Calculated properties

Compound, Space group, System, Method, Result
BiScO4, P2/c, -, r2SCAN+rVV10, enthalpy of formation -2.21 eV atom⁻¹
AgCo4InSe8, F-43m, -, r2SCAN, volumetric mass density 6.55 g/cm3; formation energy with respect to competing phases 23 meV per atom; cohesive energy (E_coh) 3.54 eV atom⁻¹
LiY2AlO, P4/mmm, (211) facet, r2SCAN, E_surf 1.33 J m-2
SrLaCuSi3, Fmmm, -, "r2SCAN, from the optical spectrum", intraband plasma energy ħω_p 2.93 eV